{"formula": "otherwise clean Si0.5Ge0.5(001)-2×1", "case": "reaction H* + H* → H2(g) (recombinative desorption) at neighbouring atoms of two dimers in one row (Si-H and Si-H), 2.46 nm² cell", "xc": "r2SCAN+rVV10", "remark": "one random arrangement of the alloy", "zero-point correction to the activation barrier [eV]": -0.10, "zero-point correction to the reaction energy (to the separated products) [eV]": -0.16}
{"formula": "amorphous Ga-Zn-O with Ga:Zn = 1:1", "case": "H atom (neighbours Ga at 1.61 Å (which has 3 O), Zn at 1.68 Å (3 O); nearest O at 2.57 and 2.73 Å) at an O vacancy holding one H (charge 0; as H on metal; the missing O was bonded to 2 Ga and 1 Zn; nearest metals Ga at 1.6 Å, Ga at 2.0 Å, Zn at 2.2 Å, Ga at 3.3 Å and Ga at 3.5 Å)", "xc": "HSE06 on r2SCAN geometries", "remark": "not checked against measurements; a learned potential made the glass; it may ionize in a larger cell; this form is never the stable one in HSE06", "isotropic ¹H hyperfine coupling [MHz]": 74.5, "principal ¹H hyperfine value (smallest in size) [MHz]": 67.1, "principal ¹H hyperfine value (middle in size) [MHz]": 67.5, "principal ¹H hyperfine value (largest in size) [MHz]": 88.9}
{"formula": "the reaction CHNH* → HCN* + H* on Ni/Si-terminated NiSi(010) (axes b < a < c)", "xc": "r2SCAN+rVV10//rev-vdW-DF2", "remark": "the same calculation in rev-vdW-DF2 missed its lab check", "activation barrier from the adsorbed reactant [eV]": 1.30}
{"formula": "baddeleyite-type hafnium dioxide", "case": "hafnium monovacancy, charge +1, spin 1/2, about C1 symmetry, nucleus: Hf with 7 O at 2.03 to 2.19 Å, 2.18 Å from the atom with the most spin", "xc": "DD-PBE0 on HSE06 geometries", "remark": "a lower, rearranged state exists; the state is in doubt; the isotropic part lacks core polarization", "isotropic ¹⁷⁷Hf hyperfine coupling a [MHz]": -22.0, "axial ¹⁷⁷Hf hyperfine coupling b (A∥ = a + 2b) [MHz]": -0.69}
{"formula": "interstitial O in a-InGaZnO4 cooled at a rate of 3 K ps⁻¹", "case": "at a site where it rests at charge 0 as a peroxide ion, with O bonded to Ga at 2.06 Å, In at 2.37 Å, In at 2.44 Å, and O bonded to Ga at 1.86 Å, In at 2.44 Å, Fermi level at the conduction band minimum, against ½O2", "xc": "HSE06 (relaxed in HSE06)", "remark": "a learned potential made the glass; not checked against measurements, and a related check on crystals missed; one site in one model; includes a lasting rearrangement of the glass", "formation energy (charge 0) [eV]": 0.78}
{"formula": "gaseous TaEtCl3", "case": "name: trichloro(ethyl)tantalum", "xc": "ωB97X-D3(BJ)", "lowest Hirshfeld spin population on one Cl atom": 0.04, "highest Hirshfeld spin population on one Cl atom": 0.06}
{"formula": "gas-phase reaction HfCpCl3 + B(OH)(OSiH3)2 → Hf(OB(OSiH3)2)Cl3 + CpH", "case": "second reactant: a molecular model of boron's hydroxyl; surface modeled: silica", "xc": "CCSD(T)//ωB97X-D3(BJ)", "remark": "not checked against measurements", "reaction enthalpy at 298 K [kJ/mol]": 29.3}
{"formula": "C_O-F complex near the a-HfO2/a-In2O3 interface", "case": "6.4 angstroms inside the In2O3 (amorphous) from interface 1", "xc": "r2SCAN", "remark": "one site in one model; includes a wider rearrangement of the stack; an unsure charge correction; not checked against measurements", "binding energy (positive if bound) relative to a free F atom (Fermi level at the VBM of amorphous In2O3) [eV]": 0.77, "binding energy (positive if bound) relative to a free F atom (Fermi level at mid-gap of amorphous In2O3) [eV]": 1.33, "binding energy (positive if bound) relative to a free F atom (Fermi level at the CBM of amorphous In2O3) [eV]": 1.89}